Computed values

Q: What does TASK give for a •N≡Si2Al center near the Si$_3$N$_4$ interface with polar Al$_{0.25}$Ga$_{0.75}$N surfaces (1.1 Å into the amorphous Si3N4 from interface 1, the metal face, (0001), of Al0.25Ga0.75N against Si3N4) (remark: one site in one model; shallow levels aren't counted; the carrier is trapped on other atoms nearby)?
A: The stable charge with the Fermi level at the VBM of Al0.25Ga0.75N is 0.00 e and the stable charge with the Fermi level at the CBM of Al0.25Ga0.75N is -1 e.